Computed values

With GGA-PBEsol, we obtain for the (10-11) surface of Ti6Ni7 [R-3m] (4.0 Å thick film) a density of electronic states g(E) within roughly 0.2 eV on either side of the Fermi level of 1.513 states/eV per atom.
With PBEsol+SOC, we obtain for the (100) surface of CaCo2B2N [I4/mmm] (3.4 Å film) a density of electronic states g(E) within roughly 0.2 eV on either side of the Fermi level of 0.798 states/eV per atom, a highest spin magnetic moment among all atomic sites of 0.829 Bohr magnetons and a largest single-atom μ_orb (magnitude) of 0.067 Bohr magnetons.
With DFT-LDA, we obtain for the (010) surface of TiAl2 [Pmmn] (5.6 Å thick film) a density of electronic states g(E) within roughly 0.2 eV on either side of the Fermi level of 0.975 states/eV per atom.
With rev-vdW-DF2, we obtain for the (11-20) surface of Cu3Al [P3m1] (6.6 Å film) a density of electronic states g(E) within roughly 0.2 eV on either side of the Fermi level of 0.243 states/eV per atom.